Crystal & Case & Theory & Remark & Si 2p chemical shift due to initial-state effects, relative to the same atom in the defect-free system [eV] & Contribution of final-state screening to the silicon 2p XPS shift compared with the same atom without the defect [eV] \\
\hline
layer of SiO$_{2}$ on top of Si$_{3}$N$_{4}$ & Si atom (bonded to 3 N at 1.75 to 1.79 Å and 1 Si at 2.42 Å; 1.5 Å from the defect's centre; 0.5 Å into the amorphous Si3N4 from the interface) at an O vacancy (charge -1; spin moment 1 μB; 0.3 Å into the amorphous Si3N4 from the interface) in a stack & PBEsol ΔSCF on HSE06 geometries & atoms' shifts narrowly missed their lab check; one small model of the interface; the carrier is trapped on other atoms nearby; the frozen core made Si's shifts 12% too large in test molecules & -0.61 & -0.48 \\